r2SCAN run on orthorhombic Na₂CuSbS₄ (Amm2), -1.5% biaxial strain in the (001) plane finished: average in-plane normal stress (+ tensile, − compressive) = -0.686 GPa
PBEsol run on cubic MnRhCoSi (F4̄3m), -3% biaxial strain in the (001) plane (remark: doubtful) finished: average in-plane normal stress (+ tensile, − compressive) = -4.535 GPa
mBEEF run on In6N4PAs (P3m1), +2% biaxial strain in the (0001) plane, other dimensions held finished: average in-plane normal stress (+ tensile, − compressive) = 3.833 GPa
PBEsol run on scheelite LuNbO4 (I41/a), +2.4% biaxial strain in the (001) plane finished: average in-plane normal stress (+ tensile, − compressive) = 7.682 GPa
PBEsol run on orthorhombic Cs₂PdS₂ (Cmc2₁), -3.6% biaxial strain in the (100) plane finished: average in-plane normal stress (+ tensile, − compressive) = -2.763 GPa
CHGNet 0.3.0 (machine-learned potential) run on orthorhombic LaSmRh₄Si₄ (Cmmm), -1% biaxial strain in the (010) plane finished: average in-plane normal stress (+ tensile, − compressive) = -1.102 GPa
vdW-DF2 run on orthorhombic HgPb₃Se₂Te₂ (Cmmm), -1.2% biaxial strain in the (010) plane finished: average in-plane normal stress (+ tensile, − compressive) = -1.205 GPa
r2SCAN run on tetragonal FeCo₂Ni (I4̄m2), +1.6% biaxial strain in the (001) plane finished: average in-plane normal stress (+ tensile, − compressive) = 1.715 GPa
PBEsol run on orthorhombic Ba₂ZnAl (Imm2), -1.5% biaxial strain in the (100) plane finished: average in-plane normal stress (+ tensile, − compressive) = -1.030 GPa